Calculated properties

We ran vdW-DF3-opt2 on Nb2S5 (space group C2/m, No. 12) and found that its average DOS within approximately ±0.2 eV of the Fermi level is 0.107 states/eV per atom.
When Mo5Rh2Ta (space group P-4m2, No. 115) is calculated with DFT (PBEsol) (remark: doubtful), the average DOS within approximately ±0.2 eV of the Fermi level is 1.181 states/eV per atom.